Calculated properties

Ca3AlO (Pm-3m), -1% uniaxial strain along [110] | SOGGA | density of electronic states g(E) within roughly 0.2 eV on either side of the Fermi level: 0.699 states/eV per atom
LaCu2InO4 (P-3m1) | HISS+SOC | incompressibility: 124 GPa
SnPtS2Se2 (C2/m), +1.6% uniaxial strain along [001], other dimensions held | rVV10 (remark: without LO-TO splitting) | highest phonon wavenumber at q = 0 (without LO–TO splitting): 292 cm-1
MgCu2Al3 (P4/mmm) | TM (remark: doubtful: it includes the strain energy of another functional's geometry) | formation enthalpy: -0.1 eV/atom
KErTe2 (R-3m) | HISS (remark: doubtful) | theoretical band-gap energy: 2.3 eV
Sr2AuP (R-3m) | DFT (PBEsol) (remark: without LO-TO splitting) | highest phonon wavenumber at q = 0 (without LO–TO splitting): 213 cm-1
Au2AgCu (Cmmm) | HSE06 hybrid DFT | theoretical band-gap energy: 0.0 eV
LiGaSSe (I212121) | r²SCANh | theoretical smallest direct gap: 3.787 eV
CuAlSnS4 (I-4) | LAK | V/N: 23 A^3/atom
Ga2BAlN3As (Pm) | r2SCAN meta-GGA | theoretical band-gap energy: 0.5 eV
Mg2Y2Au2AgZn (P-4m2) | PET-MAD-S 1.6 (machine-learned potential) | formation enthalpy: -0.6 eV/atom
CaMgZnAl (F-43m), at 1.5 GPa | r2SCAN meta-GGA | lowest zone-center optical phonon frequency (negative if imaginary): 120.8 cm-1